Simulation summary

low-density amorphous structure of InGaZnO4 at 5.24 grams per cubic centimetre, Ga atom (neighbours O at 1.83, 1.84, 1.92 and 1.96 Å; nearest metal Zn at 3.12 Å; 1.78 Å from the defect) at an O vacancy (charge +2; the missing O was bonded to 2 Ga and 1 Zn; nearest metals Ga at 1.8 Å, Ga at 2.0 Å, Zn at 2.3 Å, Zn at 3.0 Å and Zn at 3.7 Å) by r2SCAN (remark: such values missed their lab check; a learned potential made the glass; includes a lasting rearrangement of the glass; the sign means little, as η is near 1) -> C_Q (e²qQ/h) of ⁷¹Ga 16.5 MHz, ηQ 0.98
α-cristobalite SiO2(101) with 4.9 single silanols per nm², surface O atom (bonded to Si, and to Hf of the adsorbate; 0.4 Å below the adsorbate-free surface's top heavy atom) beside the adsorbed product of the step O-Hf(C5H5)(NMe2)2* + iPrOH → O-Hf(C5H5)(NMe2)(OiPr)* + HNMe2 (earlier: HfCp(NMe2)3 binds at O-H and loses NMe2 as HNMe2), coverage 0.61 per nm² by PBEsol ΔSCF on r²SCAN+rVV10 geometries (remark: its lab check passed, but had no case like this; the product may have lower forms) -> O 1s core-level binding energy (CLBE, from the surface's pre-adsorption vacuum level, aligned to one measured peak) 536.53 eV, O 1s BE shift from the substrate signal -1.41 eV